{"compound": "GaAs(111)B-2×2 free of foreign adsorbates", "system": "reaction Si2H6(g) → SiH3* + SiH3* (dissociative adsorption) at two atoms of one trimer (bare As and bare As), surface supercell of 1.66 nm²", "method": "r2SCAN+rVV10", "length of the new Si-As bond in the product (shorter of two) [Å]": 2.36, "length of the new Si-As bond in the product (longer of two) [Å]": 2.38}